{"compound": "Cd₃Mg₂STe₄(11-20) slab", "space_group": "R3m", "system": "8.9 Å thick film", "method": "HSE", "E_vac − E_CBM [eV]": 3.41}
{"compound": "PtSr₂H₆(110) slab", "space_group": "Cmce", "system": "5.1 Å thick film", "method": "r²SCAN", "E_vac − E_CBM [eV]": 1.72}
{"compound": "In4SeS3", "system": "sheet", "method": "rSCAN", "remark": "doubtful", "E_vac − E_CBM [eV]": 4.40}
{"compound": "AgCdInS3", "space_group": "Cm", "system": "(010) surface, 6.1 Å film", "method": "HISS", "E_vac − E_CBM [eV]": 3.96}
{"compound": "SnKH(010) slab", "space_group": "P2₁/m", "system": "11.4 Å thick film", "method": "r²SCAN", "E_vac − E_CBM [eV]": 2.60}
{"compound": "InHgCuTe₃(010) slab", "space_group": "Cm", "system": "4.4 Å thick film", "method": "r²SCAN", "E_vac − E_CBM [eV]": 3.58}
{"compound": "BiIr₂O₆(11-20) slab", "space_group": "P-31m", "system": "10.6 Å thick film", "method": "HSE", "remark": "not the ground state; doubtful", "E_vac − E_CBM [eV]": 5.56}
{"compound": "GaTaOCl₄", "space_group": "C2", "system": "atomically thin sheet, 2 layers thick", "method": "TM", "E_vac − E_CBM [eV]": 4.99}
{"compound": "V₃SrO₈(100) slab", "space_group": "C2/m", "system": "4.3 Å thick film", "method": "HSE", "remark": "doubtful: differences from other cells or methods may come from unequal k-meshes, smearings or other settings", "E_vac − E_CBM [eV]": 5.34}
{"compound": "ThSrBr₆", "system": "I on the Br site (next to 2 Th) in a sheet, 1-in-24 replacement", "method": "GGA-PBEsol", "E_vac − E_CBM [eV]": 4.03}
{"compound": "In₄S₂Se₃Te", "system": "atomically thin sheet", "method": "PBEsol+D3", "remark": "doubtful", "E_vac − E_CBM [eV]": 5.41}
{"compound": "beta-silver gallate(100) slab", "system": "13.6 Å thick film", "method": "LDA", "E_vac − E_CBM [eV]": 5.66}